Calculated properties

- Au₂Zr (I4/mmm, No. 139): r2SCAN cohesive energy (Ec) 4.79 eV per atom